Simulation summary

4H-SiC, point defect V_{Si}, 4H polytype, charge -1, spin 3/2, on the hexagonal site of Si, about C3v symmetry, nucleus: C with 4 Si at 1.88 to 1.91 Å, 2.96 Å from the atom with the most spin, mean of 6 alike; HSE06; principal ¹³C hyperfine value (smallest in size) 2.87 MHz; principal ¹³C hyperfine value (middle in size) 2.94 MHz; principal ¹³C hyperfine value (largest in size) 6.99 MHz; core-polarization part of the isotropic ¹³C hyperfine coupling -1.34 MHz